Computed values

α-GeTe, B substituting for Te (B_{Te}) by DD-RSH-CAM → B–Ge nearest-neighbour bond length for charge -3 2.23 Å, B dopant offset from the lattice site at q = -3 0.18 Å